Crystal; Space group; Case; experiment; Functional; Remark; Result
Ge3LaRu; I4mm, No. 107; -; -; r2SCAN meta-GGA; -; density of states within about 0.2 eV of the Fermi level 0.375 states/eV per atom
CdHg3S2Se2; Cmm2, No. 35; fixed Hg3ZnS2Se2 cell; -; B1WC; doubtful: the gap is so narrow that the bands may be crossed or inverted; theoretical band gap 0.14 eV
CdCl2-type Cl2Co; -; -; a = 3.544 Å (CdCl2 type), density = 3.356 g/cm³ (hexagonal, 298 K); r2SCAN+rVV10; -; "lattice constant a 3.518 Å; lattice constant c 17.09 Å; density 3.530 g/cm³; mean distance to the nearest neighbour 2.426 Å; shortest distance from Co to another atom 2.426 Å"
MnPtZn2; I4/mmm, No. 139; at p = 3 GPa; -; r2SCAN meta-GGA; -; bulk modulus 160 GPa
Cd2Zn4S5Te; P3; -4.5% biaxial strain in the (0001) plane; -; GW (G₀W₀@HSE06); -; theoretical smallest direct gap 2.924 eV
Al3Ru2; I4/mmm, No. 139; +0.75% [100] uniaxial strain; -; DFT (PBEsol); -; "energy relative to the unstrained cell 0.643 meV/atom; uniaxial stress, positive in tension 2.039 GPa"
IrNiSn8; C222, No. 21; -; -; MGGAC; doubtful; density of states within about 0.2 eV of the Fermi level 0.310 states/eV per atom
Pb7STe6; C2/m; -; -; MS0; doubtful: it includes the strain energy of another functional's geometry; formation energy -0.37 eV per atom
Cd2Hg2STe3; P1, No. 1; -; -; HSE06 hybrid DFT; -; "lattice constant a 6.398 Å; lattice constant b 6.404 Å; lattice constant c 7.825 Å; density 6.601 g/cm³; mean distance to the nearest neighbour 2.678 Å; shortest distance from Te to its first shell of neighbours 2.813 Å"
Se4TeZn5; I4/mmm, No. 139; -; -; r2SCAN meta-GGA; -; volume 19.8 Å³ per atom
Ti2Cu3; I4/mmm; +0.75% shear strain between [001] and [100]; -; HSE06 hybrid DFT; doubtful; "energy relative to the unstrained cell 0.185 meV/atom; shear stress 0.557 GPa"
C2F3N; P21/c, No. 14; at p = 1.5 GPa; -; B3LYP; -; theoretical smallest direct gap 8.863 eV